Calculated properties

DFT-r2SCAN gives an O atom (bonded to 3 In and 1 Zn; 2.74 Å from the defect) at interstitial H (charge -1; as a hydroxyl; nearest metals Zn at 2.2 Å, Zn at 2.4 Å, Zn at 2.5 Å, In at 2.7 Å and In at 2.7 Å) in In-Zn-O in the amorphous phase (In:Zn at. ratio 1:2) (remark: such values missed their lab check; a learned potential made the glass; metals trap two of the electrons, and in HSE06 such forms are almost never as stable as charge +1; includes a lasting rearrangement of the glass) a quadrupole coupling C_Q of ¹⁷O of 2.63 MHz and a field-gradient asymmetry η of 0.58.

RPBE//r2SCAN+rVV10 predicts that the etch step (*O)3Si(CH3) + HF(g) + NH3(g) → (*O)2SiF(CH3) + *OH + NH3(g) (HF breaking the Si-O back bond, with NH3 as the proton's relay) on α-cristobalite SiO2(101) with 4.9 Si-CH3 per nm² (cell area 1.63 nm²) (remark: not checked against measurements; a better way to the gas may need less) has a desorption energy of the gaseous product of -0.46 eV.

DFT-r2SCAN predicts that a (V_O + 2H) defect near the interface of Al2O3 with the Al0.25Ga0.75N(0001) substrate (a-Al2O3/Al0.25Ga0.75N(0001) Ga-face, interface 1, 0.8 Å into the a-Al2O3) (remark: one site in one model; shallow levels aren't counted; the passivant doesn't stay bonded at the defect; includes a wider rearrangement of the stack; its depth differs with its charge) has a stable charge with the Fermi level at the VBM of Al0.25Ga0.75N of 4 e and a stable charge with the Fermi level at the CBM of Al0.25Ga0.75N of 0.00 e.

DFT-r2SCAN predicts that a Ga atom (neighbours O at 1.83, 1.90, 2.00 and 2.00 Å; nearest metal Ga at 2.83 Å; 2.13 Å from the defect) at an O vacancy (charge +1; the missing O was bonded to 3 Ga; nearest metals Ga at 1.6 Å, Ga at 2.1 Å, Ga at 2.2 Å, Ga at 3.1 Å and Zn at 3.3 Å) in Ga-Zn-O in the amorphous phase (Ga:Zn at. ratio 2:1) (remark: not checked against measurements; a learned potential made the glass; this method's Ga and In couplings were 30 to 70% too small in two measured radicals; the isotropic part lacks core polarization; this form is never the stable one in HSE06) has an isotropic ⁶⁹Ga hyperfine coupling of 253 MHz, a principal ⁶⁹Ga hyperfine value (smallest in size) of 225 MHz, a principal ⁶⁹Ga hyperfine value (middle in size) of 225 MHz and a principal ⁶⁹Ga hyperfine value (largest in size) of 310 MHz.